Simulation summary

We ran PBEsol on cubic ZrGe (F4̄3m, cubic) (remark: doubtful: the gap is so narrow that the bands may be crossed or inverted) and found that its computed minimum direct energy gap is 0.073 eV.

We ran PBEsol0 on rhombohedral In₂ScLaO₆ (R3̄, rhombohedral) and found that its computed minimum direct energy gap is 5.141 eV.

When rhombohedral TlCdAsSe (R3m, rhombohedral) is calculated with PBE0, the computed minimum direct energy gap is 0.361 eV.

In the lab, unstrained Mg3N2 (anti-bixbyite, Ia-3) shows a band gap of 2.8 eV. We ran LDA on hexagonal Mg₃N₂ (P6₃/mmc, hexagonal) (+2% equibiaxial strain in (0001)) and found that its computed minimum direct energy gap is 1.369 eV.